First-principles data

formula	space group	case	theory	remark	result
triclinic Hf<sub>3</sub>Ta<sub>2</sub>NbC<sub>6</sub>	P-1	neutral carbon-site vacancy (next to 3 Hf, 2 Nb and 1 Ta), 24-atom supercell	HSE06 hybrid DFT	-	density of states within about 0.4 eV of the Fermi level 0.246 states/eV per atom
trigonal SrZn<sub>2</sub>F<sub>6</sub> (11-20) surface	P-31m	8.0 Å thick film	r2SCAN meta-GGA	-	electron affinity 2.96 eV
orthorhombic SrAuIn (100) surface	Pnma	7.7 Å thick film	r²SCAN+SOC	-	density of states within about 0.2 eV of the Fermi level 0.649 states/eV per atom
MgAg3Zn3	P63/m	(10-10) surface, 13.0 Å film	optPBE-vdW	-	work function 4.61 eV
CuInSiO4	Imma	Al substituting for Si, 1 in 6	GGA-PBEsol	-	substitution energy 0.07 eV
Y3Ag3Al7Ge	P-1	middle pair	HSE06 hybrid DFT	-	density of states within about 0.4 eV of the Fermi level 0.333 states/eV per atom
rhombohedral Bi	-	niobium substitutional, site fraction 1/32	rev-vdW-DF2	-	density of states within about 0.4 eV of the Fermi level 0.459 states/eV per atom
tetragonal NbNi (110) surface	P4/mmm	7.6 Å thick film	optB88-vdW	doubtful: it includes the strain energy of another functional's geometry	surface energy 2.41 J/m2